Calculated properties

cyclo[CCCH2CH2CCCHCH]* → cyclo[CCCH2CHCCCHCH]* + H* on Ir(100) | r²SCAN+rVV10//rev-vdW-DF2 (remark: not checked against measurements) | reaction energy for separately adsorbed reactants and products: -0.20 eV
OH-terminated α-cristobalite SiO2(101) with 4.9 single Si-OH groups per nm², band of the bend of OH bonded to Si (the highest in wavenumber of 3 such; one mode per cell) at the reacting site after the step Hf-O-H* + ZnEt2 → Hf-O-ZnEt* + C2H6 (earlier: HfCl4 binds at O-H and loses Cl as HCl, then H2O replaces the grafted group's Cl with OH, releasing HCl (three times)), A_cell = 1.6 nm² | rev-vdW-DF2 (remark: such values missed their lab check in r2SCAN+rVV10; the product may have lower forms) | harmonic wavenumber: 1048 cm⁻¹
gallium(III) phosphide, vacancy on the phosphorus sublattice adjacent to magnesium on the gallium site (VP–MgGa), charge -1, spin 1/2, about Cs symmetry, nucleus: Ga with 3 P at 2.38 to 2.46 Å, 3.62 Å from the atom with the most spin, mean of 2 alike | HSE06 hybrid DFT (remark: the isotropic part lacks core polarization) | gallium-69 contact hyperfine constant: 348 MHz | dipolar hyperfine coupling T(⁶⁹Ga) (A∥ = A_iso + 2T): 11.0 MHz
alpha-Al2O3 (space group R-3c), Ag on Al's site, charge +1, spin 1/2, about C1 symmetry, nucleus: O with 3 Al at 1.83 to 1.94 Å and 1 Ag at 2.07 Å, 2.07 Å from the atom with the most spin | r²SCAN on HSE06 geometries (remark: in a test radical the isotropic part was over 25% off the all-electron value) | isotropic hyperfine parameter a for ¹⁷O: -68.4 MHz | ¹⁷O anisotropic hfi parameter (A∥ − a)/2: -38.3 MHz
zinc-blende ZnS(110) with mixed molecular and dissociated H2S, one per top Zn, one third as SH and H, surface Zn atom (bonded to 3 S, and to Cl of the adsorbate; 2.1 Å below the adsorbate-free surface's top heavy atom) beside reacted HfCl4 (turned into Cl4H2HfS (with H2S from the slab, on S and Zn)), coverage 0.82 × 10¹⁴ cm⁻² | HSE06 ΔSCF on r²SCAN+rVV10 geometries (remark: its lab check passed, but had no case like this; the surface is metastable, as it has a lower form; its calibration, in a metal, may not carry over; other products may be lower) | binding energy E_b of the zinc 2p3/2 level with respect to the vacuum level of the surface without adsorbates (calibrated to one measured line): 1026.68 eV
Si(110) with adsorbed H covering the rest of the surface, band of the rock of GeH2 bonded to Ge and Si (mixed with the rock of GeH3 bonded to Ge; one mode per cell) at the reacting site after the step Ge2H6(g) → Ge2H5* + H* (at two bonded surface atoms (bare Si and bare Si)), A_cell = 1.3 nm² | r²SCAN+rVV10 (remark: the product may have lower forms; less sure, as it couples to atoms that were held) | harmonic wavenumber: 318 cm⁻¹ | vibrational wavenumber in the harmonic approximation with hydrogen exchanged for deuterium: 228 cm⁻¹
amorphous In-Ga oxide (In:Ga = 1:2), O atom (bonded to 2 In and 1 Ga; 3.46 Å from the defect) at interstitial H (charge -1; as a hydroxyl; nearest metals Ga at 2.4 Å, Ga at 2.6 Å, In at 2.6 Å, Ga at 2.7 Å and In at 3.0 Å) | r2SCAN meta-GGA (remark: such values missed their lab check; a learned potential made the glass; metals trap two of the electrons, and in HSE06 such forms are almost never as stable as charge +1) | NQCC C_Q for ¹⁷O: 4.54 MHz | η (EFG): 0.13
hexagonal lanthanum(III) oxide, oxygen self-interstitial adjacent to germanium on the lanthanum site (O_i–Ge_La), charge 0, spin 1/2, about C1 symmetry, nucleus: O with 4 La at 2.31 to 2.62 Å, part of the defect, 5.65 Å from the atom with the most spin | PBEsol on HSE06 geometries (remark: this charge is never the stable one) | isotropic hyperfine parameter a for ¹⁷O: 0.01 MHz | ¹⁷O anisotropic hfi parameter (A∥ − a)/2: -0.06 MHz | eQV_zz/h at the ¹⁷O nucleus: -1.49 MHz | local spin population from Voronoi analysis: 0.000 electrons
SiH2I2/GaN(0001) with NH2 and NH3 on the top-layer Ga atoms in a 3:1 ratio, molecular adsorbate, areal density 0.95 nm⁻² | r²SCAN+rVV10 (remark: the slab has an unscreened polarization field) | Bader charge on the adsorbate (net, positive for electron loss): 0.02 e | change in vacuum level on adsorption: -0.02 eV
gallium(III) arsenide, tantalum on the gallium site (TaGa), charge +1, spin 1/2, about D2d symmetry, nucleus: As with 4 Ga at 2.44 to 2.46 Å, 6.2 Å from the atom with the most spin, mean of 8 alike | r²SCAN on HSE06 geometries (remark: the isotropic part lacks core polarization; in a test radical the isotropic part was over 25% off the all-electron value) | isotropic part of the ⁷⁵As hyperfine interaction: 7.31 MHz | ⁷⁵As anisotropic hyperfine constant b (A∥ = a + 2b): 0.88 MHz
As_Al substitutional defect near the Al2O3/In0.5Ga0.5As(001) interface (cation-terminated In0.5Ga0.5As face), 2.1 Å into the amorphous Al2O3 from interface 1, the upper cation-terminated (001) face of In0.5Ga0.5As against Al2O3, at a site bonded to 6 O | r2SCAN meta-GGA (remark: one site in one model; one charge is only metastable; includes a wider rearrangement of the stack; not converged with the cell's size; the same calculation in HSE06 missed its lab check) | thermodynamic charge-state transition energy (+2/0) from the valence band top of In0.5Ga0.5As: -0.38 eV | thermodynamic charge-state transition energy (+1/0) from the valence band top of In0.5Ga0.5As: -1.09 eV
monoclinic HfO2 (space group P21/c), Sr on Hf's site next to a vacancy of O, in its lowest form at each charge | HSE06 hybrid DFT (remark: the supercell may bias an open shell's anisotropy; not checked against measurements) | CTL (0/-1) referenced to the valence band edge, cell volume changed hydrostatically by -1.5%: 4.367 eV | CTL (0/-1) referenced to the valence band edge, cell volume changed hydrostatically by +1.5%: 4.374 eV | defect level E(0/-1) − E_v, (001) biaxial strain of -2%: 4.476 eV | defect level E(0/-1) − E_v, (001) biaxial strain of +2%: 4.327 eV | defect level E(0/-1) − E_v, uniaxially stressed along [100] to -1% strain: 4.401 eV | defect level E(0/-1) − E_v, uniaxially stressed along [100] to +1% strain: 4.329 eV
a-In–Ga–Zn–O with cation ratio In:Ga:Zn = 2:1:3, O atom (bonded to 1 In and 3 Zn; 2.61 Å from the defect) at interstitial H (charge -1; as H on metal; nearest metals In at 1.8 Å, Zn at 2.4 Å, Zn at 2.5 Å, In at 2.8 Å and Zn at 3.0 Å) | HSE06 on r²SCAN geometries (remark: such values missed their lab check; a learned potential made the glass; usually not the lowest form at this charge; the sign means little, as η is near 1) | NQCC C_Q for ¹⁷O: -1.59 MHz
Pt at the coincidence interface of Ru(0001) with bcc Ta(110), one solute atom per 0.76 nm², matched at 6:5 surface cells, rotated by 19.5°, Ta strained by 0.2% and -1.8% | r2SCAN meta-GGA (remark: not checked against measurements; an idealized interface, with no sites tried inside the Ta) | E_seg,min (from a bulk Ru substitutional site, negative if bound): -0.50 eV
nickel (space group Fm-3m), (111)[-1-12] shear loading, all other σ_ij = 0 | DFT (PBEsol) (remark: past the first instability in PBEsol) | strain normal to the shear plane at 17.5% shear strain: 2.7 % | strain normal to the shear plane at 21% shear strain: 3.9 % | strain normal to the shear plane at 24.5% shear strain: 5.1 % | strain normal to the shear plane at 28% shear strain: 6.4 % | strain normal to the shear plane at 31.5% shear strain: 7.8 %
CH-covered Al/Cu-terminated θ-CuAl2(101) surface, lateral cell area: 1.41 nm² | rev-vdW-DF2 | work function Φ at 0.7 nm⁻²: 4.53 eV | average Bader charge per adsorbate at a coverage of 0.7 nm⁻²: -1.97 e | work function Φ at 2.1 nm⁻²: 4.35 eV | average Bader charge per adsorbate at a coverage of 2.1 nm⁻²: -1.93 e
β-gallia, lithium on the gallium site adjacent to chlorine on the oxygen site (LiGa–ClO), charge 0, spin 1/2, on the Ga site with 4 O at a mean 1.84 Å and the O site with 3 Ga at a mean 1.91 Å, about C1 symmetry, nucleus: O with 3 Ga at 1.86 to 2.02 Å, 2.45 Å from the atom with the most spin | PBEsol on HSE06 geometries | isotropic hyperfine parameter a for ¹⁷O: -27.2 MHz | ¹⁷O anisotropic hfi parameter (A∥ − a)/2: -32.5 MHz | eQV_zz/h at the ¹⁷O nucleus: 2.17 MHz | local spin population from Voronoi analysis: 0.202 electrons
a Se vacancy with added NH near the interface of amorphous HfO2 on monolayer WSe2, 1.6 Å into the monolayer WSe2 from interface 1 | HISS (remark: one site in one model; one charge is only metastable; the passivant doesn't stay bonded at the defect; the same calculation in HSE06 missed its lab check) | E_t − E_V (+2/+1, ML WSe2): -0.27 eV | E_t − E_V (+1/0, ML WSe2): -0.02 eV
bilayer of GaSe-type Ga2SSe (S-Ga-Ga-Se from the bottom) in AbbA BaaB stacking, stacking sequence read from the bottom up, capital letters denote anions | HSE06 on r²SCAN+rVV10 geometries (remark: not checked against measurements) | calculated bandgap energy: 2.60 eV
amorphous gallium-zinc oxide (1:1 Ga:Zn), O atom (bonded to 3 Ga; 3.06 Å from the defect) at an O vacancy with one H 2.8 Å away (charge -1; as H on metal; the missing O was bonded to 2 Ga and 1 Zn; the metals nearest to the vacant site are Ga at 1.5 Å, Zn at 1.9 Å, Ga at 2.1 Å, Zn at 3.3 Å and Ga at 3.4 Å) | HSE06 on r²SCAN geometries (remark: such values missed their lab check; a learned potential made the glass; metals trap two of the electrons; the sign means little, as η is near 1) | NQCC C_Q for ¹⁷O: -4.96 MHz
reaction Rh(EtCp)(chd)* → Rh(cyclo[CH2CHCHCHCHCH])(EtCp)* + H* on Rh(111) precovered with 5.7 NH per nm², 1.57 nm² cell, chd: 1,3-cyclohexadiene | optB88-vdW//rev-vdW-DF2 (remark: the same calculation in rev-vdW-DF2 missed its lab check on clean surfaces' barriers; it binds differently on the clean surface) | coverage-induced shift of the transition-state energy from its clean-surface value, both relative to the gas phase: 0.92 eV
interstitial Rh in amorphous TiSi2O6, E_F at midgap | r²SCAN+rVV10 on r²SCAN geometries (remark: not checked against measurements; a learned potential made the glass) | ground-state charge state: 1 e
2H-molybdenum(IV) sulfide, tungsten on the molybdenum site adjacent to carbon on the sulfur site (WMo–CS), 2H polytype, experimental lattice constants, charge state 0 | r2SCAN meta-GGA (remark: such values missed their lab check, which had only other elements) | initial-state S 2p core-level binding energy shift relative to the pristine crystal for an atom 3.5 Å from the defect center: -0.04 eV | initial-state S 2p core-level shift (CLS) in binding energy vs. pristine bulk, mean over 2 atoms 3.9 Å from the defect centre: -0.06 eV | initial-state Mo 3d core-level shift (CLS) in binding energy vs. pristine bulk, mean over 2 atoms 4.0 Å from the defect centre: 0.00 eV | initial-state S 2p core-level binding energy shift relative to the pristine crystal for an atom 4.1 Å from the defect center: -0.04 eV | initial-state S 2p core-level shift (CLS) in binding energy vs. pristine bulk, mean over 2 atoms 4.5 Å from the defect centre: -0.07 eV
shorted metal-ferroelectric-metal structure of Pca2_1 Hf0.5Zr0.5O2(111) with Ru(0001) as top and bottom electrodes, thickness 6 cation planes, ordered alloy, hcp Ru electrodes strained onto the film, abrupt single-domain, P with respect to cubic fluorite, top interface with its first electrode layer replaced by Nb, P directed toward the top | HSE06 band edges on the r²SCAN+rVV10 line-up (remark: this method missed its lab check; the film became distorted at an interface) | n-type Schottky barrier with polarisation pointing away from the interface: 2.18 eV | electron barrier Φ_e at the interface with positive bound polarization charge: 1.63 eV | hole Schottky barrier height with polarization pointing away from the interface: 3.57 eV | hole injection barrier at the electrode to which the polarization points: 4.12 eV
polar o-phase (Pca21) ZrO2 (001) film with 8 layers of metal ions and vacuum on both sides, polar axis [001], positive face: F⁻ added, negative face: O → F, 1 each per 27 Å² | r²SCAN+rVV10 (remark: not checked against measurements; rough, as the bare film leaves this phase) | ΔE per added surface charge pair vs. the bare slab (HF consumed, H2O released, ΔE < 0 is favorable): -1.649 eV
addition reaction WOCl4 + H2S → W(OH)(SH)Cl4 in the gas phase | transition-state theory with Eckart tunneling on PBE0-D3(BJ)//ωB97X-D3(BJ) (remark: not checked against measurements; may be far slower at low pressure) | log10 of the high-pressure-limit rate constant (cm³ molecule⁻¹ s⁻¹) at 100 °C: -26.4 | log10 of the high-pressure-limit rate constant (cm³ molecule⁻¹ s⁻¹) at 200 °C: -23.7 | log10 of the high-pressure-limit rate constant (cm³ molecule⁻¹ s⁻¹) at 300 °C: -21.9 | log10 of the high-pressure-limit rate constant (cm³ molecule⁻¹ s⁻¹) at 400 °C: -20.6
reaction Ru(acac)2(CO)2* + O* → Ru(acac)2(CO)* + CO2* on Ru(10-11), acac: acetylacetonate | rev-vdW-DF2 (remark: this method missed its lab check; the barrier may be far too high, as the path may not begin at the reactant's lowest pose; only an estimate, as no saddle converged) | E_TS − E_IS, with the reactants adsorbed separately as the initial state: 1.82 eV
gaseous AlH3(NH3), name: amminetrihydridoaluminium | binary-encounter-Bethe (BEB) theory on G0W0 levels//ωB97X-D3(BJ) (remark: not checked against measurements) | Maxwellian-averaged ionization rate coefficient at an electron temperature of 2 eV: 3.2e-16 m³/s | Maxwellian-averaged ionization rate coefficient at an electron temperature of 3 eV: 2.4e-15 m³/s | Maxwellian-averaged ionization rate coefficient at an electron temperature of 5 eV: 1.4e-14 m³/s | Maxwellian-averaged ionization rate coefficient at an electron temperature of 10 eV: 6.6e-14 m³/s
3C-carborundum, molybdenum on the silicon site (MoSi), M_tot = 1 μ_B at q = +1, M_tot = 2 μ_B at q = 0 | HSE06 + one-dimensional multiphonon theory (remark: other routes probably dominate; such values missed their lab check badly, and real capture can be far faster) | electron-capture cross section of the +1 charge state at 300 K, direct multiphonon process: 3.4e-22 cm² | electron-capture cross section of the +1 charge state at 150 K, direct multiphonon process: 5.7e-22 cm² | electron-capture cross section of the +1 charge state at 450 K, direct multiphonon process: 3.3e-22 cm² | nonradiative electron capture coefficient at 300 K, direct multiphonon emission, for a center initially in charge state +1: 7.2e-15 cm³/s | local Arrhenius activation energy of the electron-capture cross-section σ_n at about 300 K, trap charge +1 before capture: -0.01 eV
TiN(111) with NH adsorbed at 100% of the lattice positions that the next N atoms would occupy, Hf atom (bonded to 4 F, and to 3 N of the surface) of intact adsorbed HfF4, coverage 1.08 × 10¹⁴ cm⁻² | PBEsol ΔSCF on r²SCAN+rVV10 geometries (remark: its lab check passed, but had no case like this; an idealized termination; its calibration, in a metal, may not carry over; less sure for a transition metal in a compound) | Hf 4f7/2 core-level binding energy (CLBE, Fermi-level reference, aligned to one measured peak): 15.98 eV
gaseous HNC, name: hydrogen isocyanide | binary-encounter-Bethe (BEB) theory on G0W0 levels//ωB97X-D3(BJ) (remark: not checked against measurements) | electron impact energy at maximum σ_ion: 82 eV
amorphous indium-zinc oxide (2:1 In:Zn), O atom (bonded to 4 In; 3.15 Å from the defect) at interstitial H (charge -1; as H on metal; nearest metals Zn at 1.8 Å, In at 1.9 Å, Zn at 2.3 Å, Zn at 2.9 Å and In at 3.5 Å) | LAK on r²SCAN geometries (remark: such values missed their lab check; a learned potential made the glass; usually not the lowest form at this charge) | NQCC C_Q for ¹⁷O: 1.93 MHz